GeHfN8Si2Sn2 (Pm, monoclinic) by PBEsol => mean nearest-neighbour (NN) distance of tin for a coordination number of 4 2.024 Å, mean nearest-neighbour (NN) distance of hafnium for a coordination number of 4 2.024 Å